Calculated properties

According to r2SCAN meta-GGA, Cs2Pd3Bi7 (P6mm) has a V/N of 36.1 Å³ per atom.

According to r2SCAN meta-GGA, CaCoC (P42/mmc) has a mass per unit volume of 3.76 g/cc, an atomization energy per atom of 4.73 eV atom⁻¹ and a density of states at the Fermi energy of 0.02 per eV per atom.

At the a study of an altermagnet's splitting in HSE06 (with r2SCAN's k-mesh correction) level, KCuCoO3 (C2/c) (remark: from a coarse k-mesh) shows a mean altermagnetic spin-splitting energy calculated with the HSE06 hybrid functional of 0.253 eV.

According to HSE06 hybrid DFT, K3AgO (Pm-3m) has a V/N of 30.5 Å³ per atom.